DFT results

## melt-quenched amorphous (SnO<sub>2</sub>)<sub>0.773</sub>(In<sub>2</sub>O<sub>3</sub>)<sub>0.227</sub>
r2SCAN+rVV10 results
remark: a learned potential made the glass
volumetric mass density: 6.738 g/cc
modulus of elasticity in tension: 125.644 GPa
⟨CN_cation⟩: 5.874
bond length averaged over all bonds: 2.103 Å
ΔE<sub>form</sub>: -1.770 eV per atom

## amorphous Si77Y18La5 oxide
DFT-r2SCAN results
remark: a learned potential made the glass
energy of formation per atom: -3.093 eV per atom

## melt-quenched amorphous (SiO<sub>2</sub>)<sub>0.913</sub>(P<sub>2</sub>O<sub>5</sub>)<sub>0.087</sub>
r2SCAN+rVV10 results
remark: a learned potential made the glass
volumetric mass density: 2.289 g/cc
modulus of elasticity in tension: 59.262 GPa
⟨CN_cation⟩: 4.015
bond length averaged over all bonds: 1.611 Å
ΔE<sub>form</sub>: -2.816 eV per atom

## melt-quenched amorphous Si<sub>0.79</sub>Al<sub>0.21</sub>O<sub>1.09</sub>N<sub>0.537</sub>
DFT-r2SCAN results
remark: a learned potential made the glass
energy of formation per atom: -2.224 eV per atom

## melt-quenched amorphous Si<sub>46</sub>N<sub>54</sub> (at.%, mass density 2.994 g cm⁻³)
r2SCAN+rVV10 results
remark: a learned potential made the glass
high-frequency dielectric constant: 4.92
static dielectric constant (electronic + ionic): 9.63

## melt-quenched amorphous In<sub>6</sub>Ge<sub>23</sub>As<sub>20</sub>S<sub>51</sub> (at.%)
r2SCAN+rVV10 results
remark: a learned potential made the glass
high-frequency dielectric constant: 7.17
static dielectric constant (electronic + ionic): 12.1

## melt-quenched amorphous (ZnO)<sub>0.74</sub>(SiO<sub>2</sub>)<sub>0.26</sub>
r2SCAN+rVV10 results
remark: a learned potential made the glass
constant-volume specific heat (harmonic approximation, 500 K): 0.647 J/(g K)
constant-volume specific heat (harmonic approximation, 600 K): 0.672 J/(g K)

## melt-quenched amorphous (SiO<sub>2</sub>)<sub>0.592</sub>(B<sub>2</sub>O<sub>3</sub>)<sub>0.183</sub>(TiO<sub>2</sub>)<sub>0.225</sub>
r2SCAN+rVV10 results
remark: a learned potential made the glass
minimum thermal conductivity at 300 K (Cahill-Pohl model): 0.93 W/(m K)
high-T Cahill-Watson-Pohl minimum thermal conductivity: 1.0 W/(m K)
longitudinal sound velocity: 4.90 km s⁻¹
shear-wave velocity V<sub>S</sub>: 2.89 km s⁻¹

## melt-quenched amorphous Zr<sub>0.9</sub>La<sub>0.1</sub>O<sub>0.995</sub>N<sub>0.636</sub>
r2SCAN+rVV10 results
remark: a learned potential made the glass
minimum thermal conductivity at 300 K (Cahill-Pohl model): 1.0 W/(m K)
high-T Cahill-Watson-Pohl minimum thermal conductivity: 1.2 W/(m K)
longitudinal sound velocity: 5.86 km s⁻¹
shear-wave velocity V<sub>S</sub>: 3.01 km s⁻¹

## amorphous Hf42Nb18Ta10Te30 oxide
r2SCAN with HSE06's shift results
remark: a learned potential made the glass
calculated Tauc bandgap E<sub>g</sub>: 3.902 eV
n at 633 nm: 2.107

## amorphous As13Te63Se24
r2SCAN+rVV10 results
remark: a learned potential made the glass; this method failed its lab check; its conductivities tend to be low
thermal conductivity at 100 K from Allen-Feldman theory: 0.129 W/(m K)
thermal conductivity at 150 K from Allen-Feldman theory: 0.133 W/(m K)
thermal conductivity at 200 K from Allen-Feldman theory: 0.135 W/(m K)
thermal conductivity at 250 K from Allen-Feldman theory: 0.136 W/(m K)
thermal conductivity at 400 K from Allen-Feldman theory: 0.137 W/(m K)
thermal conductivity at 500 K from Allen-Feldman theory: 0.137 W/(m K)

## melt-quenched amorphous As<sub>5</sub>Te<sub>32</sub>Se<sub>63</sub> (at.%)
r2SCAN+rVV10 results
remark: a learned potential made the glass
density d: 4.89 g/cc

## melt-quenched amorphous As<sub>26</sub>Te<sub>28</sub>Se<sub>46</sub> (at.%)
r2SCAN with HSE06's shift results
remark: a learned potential made the glass
n at 1550 nm: 3.374

## amorphous Ge28Se39Te33
r2SCAN+rVV10 results
remark: a learned potential made the glass
volumetric mass density: 4.730 g/cc
modulus of elasticity in tension: 17.692 GPa
mean coordination number ⟨r⟩: 2.587
bond length averaged over all bonds: 2.506 Å
ΔE<sub>form</sub>: -0.087 eV per atom

## melt-quenched amorphous (La<sub>2</sub>O<sub>3</sub>)<sub>0.361</sub>(HfO<sub>2</sub>)<sub>0.639</sub>
r2SCAN+rVV10 results
remark: a learned potential made the glass; this method failed its lab check; its conductivities tend to be low
thermal conductivity at 100 K from Allen-Feldman theory: 0.397 W/(m K)
thermal conductivity at 150 K from Allen-Feldman theory: 0.526 W/(m K)
thermal conductivity at 200 K from Allen-Feldman theory: 0.616 W/(m K)
thermal conductivity at 250 K from Allen-Feldman theory: 0.678 W/(m K)
thermal conductivity at 400 K from Allen-Feldman theory: 0.771 W/(m K)
thermal conductivity at 500 K from Allen-Feldman theory: 0.798 W/(m K)

## amorphous Mg38Si34Al14La14 oxide
DFT-HSE06 results
remark: a learned potential made the glass
calculated band gap (tail states included): 5.453 eV

## amorphous Sb16Te69Se15
r2SCAN+rVV10 results
remark: a learned potential made the glass
constant-volume specific heat (harmonic approximation, 500 K): 0.207 J/(g K)
constant-volume specific heat (harmonic approximation, 600 K): 0.208 J/(g K)

## melt-quenched amorphous 38.7Si<sub>3</sub>N<sub>4</sub>·61.3AlN
r2SCAN+rVV10 results
remark: a learned potential made the glass
minimum thermal conductivity at 300 K (Cahill-Pohl model): 1.6 W/(m K)
high-T Cahill-Watson-Pohl minimum thermal conductivity: 2.4 W/(m K)
longitudinal sound velocity: 9.80 km s⁻¹
shear-wave velocity V<sub>S</sub>: 5.68 km s⁻¹

## melt-quenched amorphous B<sub>0.5</sub>Si<sub>0.5</sub>O<sub>1.384</sub>N<sub>0.244</sub>
r2SCAN+rVV10 results
remark: a learned potential made the glass; the cells have voids
constant-volume specific heat (harmonic approximation, 500 K): 1.08 J/(g K)
constant-volume specific heat (harmonic approximation, 600 K): 1.16 J/(g K)

## melt-quenched amorphous Zr<sub>33.33</sub>O<sub>66.67</sub> (at.%), Ti in an interstitial position, site average
DFT-HSE06 results
remark: this method missed its lab check; a learned potential made the glass
ε<sub>vert</sub>(+4→+3) − E<sub>VBM</sub>: 3.89 eV
E<sub>CBM</sub> − ε<sub>vert</sub>(+4→+3): 1.32 eV
ε<sub>vert</sub>(+3→+4) − E<sub>VBM</sub>: 1.58 eV
E<sub>CBM</sub> − ε<sub>vert</sub>(+3→+4): 3.62 eV
ε<sub>vert</sub>(+2→+3) − E<sub>VBM</sub>: 2.73 eV
E<sub>CBM</sub> − ε<sub>vert</sub>(+2→+3): 2.48 eV

## melt-quenched amorphous Ge<sub>42</sub>Te<sub>19</sub>Se<sub>39</sub> (at.%)
r2SCAN with HSE06's shift results
remark: a learned potential made the glass
n at 1550 nm: 3.507

## melt-quenched amorphous Ge<sub>12</sub>As<sub>31</sub>Sb<sub>9</sub>Se<sub>48</sub> (at.%)
r2SCAN+rVV10 results
remark: a learned potential made the glass; this method failed its lab check; its conductivities tend to be low
Allen–Feldman thermal conductivity κ<sub>AF</sub> at 300 K: 0.144 W/(m K)
thermal diffusivity α at 300 K: 0.107 mm²/s

## melt-quenched amorphous (B<sub>2</sub>O<sub>3</sub>)<sub>0.583</sub>(Al<sub>2</sub>O<sub>3</sub>)<sub>0.157</sub>(SiO<sub>2</sub>)<sub>0.261</sub>
r2SCAN+rVV10 results
remark: a learned potential made the glass
volumetric mass density: 2.175 g/cc
modulus of elasticity in tension: 44.539 GPa
⟨CN_cation⟩: 3.436
bond length averaged over all bonds: 1.509 Å
ΔE<sub>form</sub>: -2.694 eV per atom

## melt-quenched amorphous (In<sub>2</sub>O<sub>3</sub>)<sub>0.446</sub>(Al<sub>2</sub>O<sub>3</sub>)<sub>0.207</sub>(WO<sub>3</sub>)<sub>0.198</sub>(ZnO)<sub>0.149</sub>
r2SCAN+rVV10 results
remark: a learned potential made the glass; this method failed its lab check; its conductivities tend to be low
thermal conductivity at 600 K from Allen-Feldman theory: 0.808 W/(m K)